Simulation summary

Compound  Space group  Functional  Result
monoclinic V2AgTlO6  C2/c, no. 15  r²SCAN  mean Bader atomic volume of thallium 27.0 Å³; mean Bader atomic volume of silver 17.7 Å³; mean Bader atomic volume of vanadium 7.8 Å³; mean Bader atomic volume of oxygen 15.8 Å³
α-CrPO4  -  r2SCAN+U  mean Bader atomic volume of chromium 7.7 Å³; mean Bader atomic volume of phosphorus 2.8 Å³; mean Bader atomic volume of oxygen 14.2 Å³
tetragonal RhThSi3  I4mm, no. 107  r²SCAN  mean Bader atomic volume of thorium 21.2 Å³; mean Bader atomic volume of rhodium 20.3 Å³; mean Bader atomic volume of silicon 15.4 Å³
triclinic C6H6I2N2O  P-1, no. 2  r2SCAN+rVV10  mean Bader atomic volume of carbon 9.2 Å³; mean Bader atomic volume of hydrogen 4.9 Å³; mean Bader atomic volume of oxygen 17.6 Å³; mean Bader atomic volume of nitrogen 14.8 Å³; mean Bader atomic volume of iodine 44.3 Å³
orthorhombic Zn3Ir2Sr3  Cmcm, no. 63  r²SCAN  mean Bader atomic volume of strontium 20.8 Å³; mean Bader atomic volume of iridium 31.5 Å³; mean Bader atomic volume of zinc 22.7 Å³
Ca2NbPt3Ge4  P-4m2  r²SCAN  mean Bader atomic volume of calcium 13.6 Å³; mean Bader atomic volume of niobium 16.3 Å³; mean Bader atomic volume of platinum 25.2 Å³; mean Bader atomic volume of germanium 18.0 Å³
orthorhombic BiAgSCl2  Cmcm, no. 63  r²SCAN  mean Bader atomic volume of silver 21.2 Å³; mean Bader atomic volume of bismuth 21.7 Å³; mean Bader atomic volume of sulfur 25.7 Å³; mean Bader atomic volume of chlorine 26.5 Å³
orthorhombic AuAgBa3  Pnma, no. 62  r²SCAN  mean Bader atomic volume of barium 35.8 Å³; mean Bader atomic volume of silver 49.7 Å³; mean Bader atomic volume of gold 46.1 Å³
rhombohedral Ga3TlRb2F12  R-3m, no. 166  r²SCAN  mean Bader atomic volume of rubidium 28.9 Å³; mean Bader atomic volume of thallium 26.3 Å³; mean Bader atomic volume of gallium 6.5 Å³; mean Bader atomic volume of fluorine 14.9 Å³
tetragonal In2CdPo4  I-4, no. 82  r2SCAN+rVV10  mean Bader atomic volume of cadmium 26.5 Å³; mean Bader atomic volume of indium 27.4 Å³; mean Bader atomic volume of polonium 45.9 Å³
tetragonal Pd6FeTa  P4/mmm, no. 123  r²SCAN  mean Bader atomic volume of tantalum 12.8 Å³; mean Bader atomic volume of iron 11.2 Å³; mean Bader atomic volume of palladium 15.7 Å³
monoclinic AlSr3N3  P21/c, no. 14  r²SCAN  mean Bader atomic volume of strontium 18.0 Å³; mean Bader atomic volume of aluminum 4.2 Å³; mean Bader atomic volume of nitrogen 20.3 Å³
monoclinic Nb2FeCa2O8  C2/c, no. 15  r2SCAN+U  mean Bader atomic volume of calcium 11.5 Å³; mean Bader atomic volume of iron 10.4 Å³; mean Bader atomic volume of niobium 9.5 Å³; mean Bader atomic volume of oxygen 13.6 Å³
tetragonal Mn2Ba2CsF11  I4/mmm, no. 139  r2SCAN+U  mean Bader atomic volume of cesium 37.4 Å³; mean Bader atomic volume of barium 22.6 Å³; mean Bader atomic volume of manganese 7.5 Å³; mean Bader atomic volume of fluorine 15.0 Å³
Rb2Ni3S4  P63/mmc  r²SCAN  mean Bader atomic volume of rubidium 29.0 Å³; mean Bader atomic volume of nickel 13.7 Å³; mean Bader atomic volume of sulfur 27.4 Å³
Y2PtAuGa4  Amm2  r²SCAN  mean Bader atomic volume of yttrium 15.3 Å³; mean Bader atomic volume of platinum 24.9 Å³; mean Bader atomic volume of gold 24.7 Å³; mean Bader atomic volume of gallium 17.1 Å³
hexagonal Al2ZnMg6  P-62m, no. 189  r²SCAN  mean Bader atomic volume of magnesium 8.0 Å³; mean Bader atomic volume of zinc 42.1 Å³; mean Bader atomic volume of aluminum 44.5 Å³
triclinic MnLi2O2F  P-1, no. 2  r2SCAN+U  mean Bader atomic volume of lithium 2.9 Å³; mean Bader atomic volume of manganese 7.7 Å³; mean Bader atomic volume of oxygen 12.8 Å³; mean Bader atomic volume of fluorine 14.2 Å³
orthorhombic Cu6HfSc  Pmm2, no. 25  r²SCAN  mean Bader atomic volume of scandium 10.2 Å³; mean Bader atomic volume of hafnium 13.3 Å³; mean Bader atomic volume of copper 14.6 Å³
triclinic FrBrCl3  P1, no. 1  r2SCAN+rVV10  mean Bader atomic volume of francium 42.4 Å³; mean Bader atomic volume of bromine 32.6 Å³; mean Bader atomic volume of chlorine 31.6 Å³
triclinic C19H16O3  P-1, no. 2  r2SCAN+rVV10  mean Bader atomic volume of carbon 9.8 Å³; mean Bader atomic volume of hydrogen 6.3 Å³; mean Bader atomic volume of oxygen 16.3 Å³
tetragonal AlMoCo2  P4/mmm, no. 123  r²SCAN  mean Bader atomic volume of cobalt 15.0 Å³; mean Bader atomic volume of molybdenum 14.0 Å³; mean Bader atomic volume of aluminum 5.5 Å³
monoclinic C3H6N6O  P21/c, no. 14  r2SCAN+rVV10  mean Bader atomic volume of carbon 7.9 Å³; mean Bader atomic volume of hydrogen 5.9 Å³; mean Bader atomic volume of oxygen 15.9 Å³; mean Bader atomic volume of nitrogen 12.1 Å³
Sc5Mg4  I4/mmm  r²SCAN  mean Bader atomic volume of scandium 22.9 Å³; mean Bader atomic volume of magnesium 25.2 Å³